{"formula": "molybdenum trioxide-II", "case": "F dopant on an O site (site 2 of 3), with 4.17% fluorine", "xc": "r2SCAN", "remark": "doubtful: the moment doesn't fit the electron count, so bands are partly filled on this k-mesh", "total magnetization of the cell [Bohr magnetons]": 0.556, "maximum spin magnetic moment on a single atom [Bohr magnetons]": 0.062}
{"formula": "AlGaN2", "sg": "P3m1", "case": "C dopant on a N site (site 5 of 6), with 5.56% carbon", "xc": "RPBE", "remark": "doubtful", "total magnetization of the cell [Bohr magnetons]": 1}
{"formula": "In2LaN3", "sg": "P-3m1", "case": "neutral La monovacancy, 24-site supercell", "xc": "r2SCAN+D4", "remark": "doubtful", "total magnetization of the cell [Bohr magnetons]": 3}
{"formula": "IrO2", "sg": "P42/mnm", "case": "Cr substituting for Ir, 1 in 8", "xc": "PBEsol", "remark": "doubtful", "total magnetization of the cell [Bohr magnetons]": 1.522}
{"formula": "Ge5SiN8", "sg": "Pm", "case": "Al dopant on a Ge site (site 2 of 5), 1 in every 10 substituted", "xc": "PBE+D3", "remark": "doubtful", "total magnetization of the cell [Bohr magnetons]": 0.000, "maximum spin magnetic moment on a single atom [Bohr magnetons]": 0.000}
{"formula": "Si2GeN4", "sg": "P21/m", "case": "C dopant on a N site (site 4 of 4), 1 in every 16 substituted", "xc": "LDA", "remark": "doubtful", "total magnetization of the cell [Bohr magnetons]": 0.499, "maximum spin magnetic moment on a single atom [Bohr magnetons]": 0.173}
{"formula": "AlMg5Sr3Sb6", "sg": "P31m", "case": "pair arrangement: intermediate", "xc": "PBEsol", "remark": "doubtful", "total magnetization of the cell [Bohr magnetons]": 0.423, "maximum spin magnetic moment on a single atom [Bohr magnetons]": 0.015, "energy change ΔE on forming the pair from isolated defects [eV]": -0.094}
{"formula": "MnAl2O4 spinel", "sg": "Fd-3m", "case": "neutral Mn vacancy, 56-atom cell", "xc": "PW91+U", "remark": "doubtful: the moment doesn't fit the electron count, so bands are partly filled on this k-mesh", "total magnetization of the cell [Bohr magnetons]": 5.407, "maximum spin magnetic moment on a single atom [Bohr magnetons]": 4.485}
{"formula": "Al2GaScN4", "sg": "Pm", "case": "neutral N monovacancy (next to 1 Al, 2 Ga and 1 Sc), 32-site supercell", "xc": "r2SCAN", "total magnetization of the cell [Bohr magnetons]": 1, "maximum spin magnetic moment on a single atom [Bohr magnetons]": 0.087}
{"formula": "GaAlO3", "sg": "R32", "case": "neutral Ga vacancy, 40-atom cell", "xc": "PBE", "total magnetization of the cell [Bohr magnetons]": 3, "maximum spin magnetic moment on a single atom [Bohr magnetons]": 0.407}
{"formula": "Al4GeO8", "sg": "C2/m", "case": "neutral Al monovacancy (4-fold site), 26-site supercell", "xc": "r2SCAN+D3(BJ)", "total magnetization of the cell [Bohr magnetons]": 3, "maximum spin magnetic moment on a single atom [Bohr magnetons]": 0.680}
{"formula": "cuprous chromite (CuCrO2)", "sg": "C2/m", "case": "neutral O monovacancy, 32-site supercell", "xc": "rSCAN", "total magnetization of the cell [Bohr magnetons]": 0.000, "maximum spin magnetic moment on a single atom [Bohr magnetons]": 2.891}
{"formula": "lanthanum aluminate (LaAlO3)", "sg": "Cmcm", "case": "neutral Al monovacancy (site 2 of 2), 30-site supercell", "xc": "LDA", "total magnetization of the cell [Bohr magnetons]": 3, "maximum spin magnetic moment on a single atom [Bohr magnetons]": 0.404}
{"formula": "chalcopyrite MgSiN2", "sg": "I-42d", "case": "neutral Si-on-N antisite, 32-atom cell", "xc": "rSCAN", "total magnetization of the cell [Bohr magnetons]": 1, "maximum spin magnetic moment on a single atom [Bohr magnetons]": 0.241}
{"formula": "CoSr2LiN2", "sg": "P42/mnm", "case": "Ca dopant on a Li site, 1 in every 4 substituted", "xc": "PBE", "remark": "doubtful: the moment doesn't fit the electron count, so bands are partly filled on this k-mesh", "total magnetization of the cell [Bohr magnetons]": 7.222, "maximum spin magnetic moment on a single atom [Bohr magnetons]": 1.506}
{"formula": "SnGeO4", "sg": "Cmmm", "case": "neutral Sn monovacancy, 24-site supercell", "xc": "PBE", "total magnetization of the cell [Bohr magnetons]": 3.926, "maximum spin magnetic moment on a single atom [Bohr magnetons]": 0.668}
{"formula": "zinc-blende GaP", "sg": "F-43m", "case": "neutral P vacancy, 32-atom cell", "xc": "PBE+D3(BJ)", "remark": "doubtful", "total magnetization of the cell [Bohr magnetons]": 0.331, "maximum spin magnetic moment on a single atom [Bohr magnetons]": 0.040}
{"formula": "AlInSc2O6", "sg": "R3", "case": "Sn dopant on a Sc site (site 2 of 2), 1 in every 8 substituted", "xc": "PBEsol+U", "total magnetization of the cell [Bohr magnetons]": 0.924, "maximum spin magnetic moment on a single atom [Bohr magnetons]": 0.278}
{"formula": "Zn2HgSeTe2", "sg": "P3m1", "case": "Ga substituting for Zn (next to 3 Se and 1 Te), 1 in 8", "xc": "PBEsol", "remark": "doubtful: the moment doesn't fit the electron count, so bands are partly filled on this k-mesh", "total magnetization of the cell [Bohr magnetons]": 0.555, "maximum spin magnetic moment on a single atom [Bohr magnetons]": 0.127}
{"formula": "Sn3GeO8", "sg": "Pmmm", "case": "P dopant on an O site (site 4 of 4), 1 in every 16 substituted", "xc": "SCAN", "total magnetization of the cell [Bohr magnetons]": 1, "maximum spin magnetic moment on a single atom [Bohr magnetons]": 0.349}
{"formula": "aluminum thiophosphate (AlPS4)", "sg": "I-4", "case": "neutral Al on the P site, 30-site supercell", "xc": "LDA", "total magnetization of the cell [Bohr magnetons]": 1.997, "maximum spin magnetic moment on a single atom [Bohr magnetons]": 0.212}
{"formula": "ZnCdMgO3", "sg": "P3m1", "case": "Cu dopant on a Mg site, -1% biaxial strain in the (0001) plane, 1/4 doping", "xc": "PBE+D3", "total magnetization of the cell [Bohr magnetons]": 1.038, "maximum spin magnetic moment on a single atom [Bohr magnetons]": 0.592}
{"formula": "GaAl3O6", "sg": "Cm", "case": "Pb dopant on an Al site (site 1 of 3), 1 in every 9 substituted", "xc": "PBEsol", "total magnetization of the cell [Bohr magnetons]": 0.944, "maximum spin magnetic moment on a single atom [Bohr magnetons]": 0.139}
{"formula": "TiSiC2", "sg": "P3m1", "case": "Bi dopant on a Si site (site 1 of 3), with 11.1% bismuth", "xc": "revPBE", "total magnetization of the cell [Bohr magnetons]": 0.997, "maximum spin magnetic moment on a single atom [Bohr magnetons]": 0.117}
{"formula": "Zn3Mg2O5", "sg": "R3m", "case": "neutral Mg monovacancy (site 2 of 2), 30-site supercell", "xc": "PBE", "total magnetization of the cell [Bohr magnetons]": 2, "maximum spin magnetic moment on a single atom [Bohr magnetons]": 0.319}
{"formula": "MgZnSn2O6", "sg": "R3", "case": "Al substituting for Sn (site 2 of 2), 1 in 8", "xc": "PBE", "total magnetization of the cell [Bohr magnetons]": 0.999, "maximum spin magnetic moment on a single atom [Bohr magnetons]": 0.126}
{"formula": "NbTaLi2O6", "sg": "R3", "case": "Mn dopant on a Li site (site 1 of 2), 1 in every 8 substituted", "xc": "LDA", "remark": "doubtful: the moment doesn't fit the electron count, so bands are partly filled on this k-mesh", "total magnetization of the cell [Bohr magnetons]": 5.22, "maximum spin magnetic moment on a single atom [Bohr magnetons]": 4.092}
{"formula": "In3Sc3YN7", "sg": "R3m", "case": "O dopant on a N site (site 7 of 7), with 4.76% oxygen", "xc": "PBE", "remark": "doubtful: the moment doesn't fit the electron count, so bands are partly filled on this k-mesh", "total magnetization of the cell [Bohr magnetons]": 0.624, "maximum spin magnetic moment on a single atom [Bohr magnetons]": 0.105}
{"formula": "wurtzite aluminum phosphide", "case": "O dopant on a P site, 1 in every 18 substituted", "xc": "PBE", "remark": "doubtful", "total magnetization of the cell [Bohr magnetons]": 0.254, "maximum spin magnetic moment on a single atom [Bohr magnetons]": 0.008}
{"formula": "ZrHf3Se8", "sg": "P-3m1", "case": "I dopant on a Se site (site 3 of 4), 1 in every 24 substituted", "xc": "LDA", "remark": "doubtful", "total magnetization of the cell [Bohr magnetons]": 0.007, "maximum spin magnetic moment on a single atom [Bohr magnetons]": 0.001}
{"formula": "corundum-type gallium oxide", "case": "Cd dopant on a Ga site, with 12.5% cadmium", "xc": "revPBE+D3(BJ)", "total magnetization of the cell [Bohr magnetons]": 1, "maximum spin magnetic moment on a single atom [Bohr magnetons]": 0.161}
{"formula": "cesium calcium hydride (CsCaH3)", "sg": "R-3m", "case": "neutral Ca monovacancy, -1% biaxial strain in the (111) plane of the ordered structure, 45-atom supercell", "xc": "r2SCAN", "total magnetization of the cell [Bohr magnetons]": 2, "maximum spin magnetic moment on a single atom [Bohr magnetons]": 0.233}